First-principles data

compound	case	theory	remark	result
OH-terminated amorphous Al2O3 (7.2 OH nm⁻²)	reaction OH* + OctSH → C8H17S* + H2O (OctSH = 1-octanethiol), 2.22 nm² supercell	HSE06-D3(BJ)//r2SCAN+rVV10	not checked against measurements; one patch of a glass that a learned potential made; the slab has a lower form	reaction energy before product desorption, relative to the separated reactants -0.59 eV; reaction energy from the separated reactants to the separated products -0.27 eV; ΔE, separated reactants → separated products, annealed surface -0.40 eV; ΔE_des (gaseous product) 0.32 eV
Br* + H2* → H* + HBr* on Mo(111)	-	rev-vdW-DF2	not checked against measurements	reaction energy for separately adsorbed reactants and products 1.59 eV
the reaction CH2CHCO* → CHCHCO* + H* on Co(0001)	-	r2SCAN+rVV10//rev-vdW-DF2	not checked against measurements	reaction energy for separately adsorbed reactants and products -0.03 eV
formation of MoN* and Cl* from MoNCl* on the Mo/N-terminated β-Mo2N(001) slab	-	rev-vdW-DF2	this method puts whole depositions too far uphill	reaction energy for separately adsorbed reactants and products 0.62 eV